{"formula": "Ag3 Na1 S8 Sc4", "sg": "P-3m1, No. 164", "xc": "r2SCAN+rVV10", "density [g cm⁻³]": 4.24, "energy above the lowest-energy combination of other phases [meV atom⁻¹]": 11, "cohesive energy E_c [eV/atom]": 4.83}
{"formula": "H2 La2 Si1", "sg": "P-3m1, No. 164", "xc": "r²SCAN", "density [g cm⁻³]": 4.60, "energy above the lowest-energy combination of other phases [meV atom⁻¹]": 130, "density of states at the Fermi level [per eV per atom]": 0.25}